DFT results

With HSE06-D3(BJ)//r²SCAN+rVV10, we obtain for the reaction Ge-H* + Hf(NMe2)4 → Ge-Hf(NMe2)3* + HNMe2 (Hf(NMe2)4 = tetrakis(dimethylamido)hafnium) on Ge(100)-(2×1), with one H on each dimer atom (1.28 nm² cell) (remark: r2SCAN+rVV10 missed its lab check on barriers) an energy barrier with respect to the adsorbed state of 0.32 eV and a transition-state energy referenced to the reactants at infinite separation of -0.52 eV.
Calculations on the reaction N-H* + Ru(EtCp)2 → N-Ru(EtCp)* + EtCpH (Ru(EtCp)2 = bis(ethylcyclopentadienyl)ruthenium) on amorphous Si3N4 with F and NH surface densities of 4.3 and 4.3 nm⁻², respectively (1.16 nm² cell) with r²SCAN+rVV10 (remark: this method missed its lab check on barriers; crowded by its periodic images; its edge-sharing tetrahedra may be unusually reactive; one patch of a glass that a learned potential made; the slab has a lower form) yield an energy barrier with respect to the adsorbed state of 2.55 eV.
With RPBE//r²SCAN+rVV10, we obtain for the reaction RuCp2 → C10H9Ru* + H* (by C-H scission, on the surface's metal atoms; RuCp2 = bis(cyclopentadienyl)ruthenium) on Mo(110), with half a layer of O in threefold hollows (2×1) (1.12 nm² cell) (remark: r2SCAN+rVV10 missed its lab check on barriers) an energy barrier with respect to the adsorbed state of 1.28 eV and a transition-state energy referenced to the reactants at infinite separation of 1.65 eV.
With r²SCAN+rVV10, we obtain for the reaction F* + Hf(MeCp)2Me(OMe) → Me* + Hf(MeCp)2F(OMe) (Hf(MeCp)2Me(OMe) = methoxo(methyl)bis(methylcyclopentadienyl)hafnium) on amorphous HfO2 with 6.7 F per nm² (1.19 nm² cell) (remark: this method missed its lab check on barriers; a lower path may exist; one patch of a glass that a learned potential made; the slab has a lower form) an energy barrier with respect to the adsorbed state of 1.62 eV and a transition-state energy referenced to the reactants at infinite separation of -0.38 eV.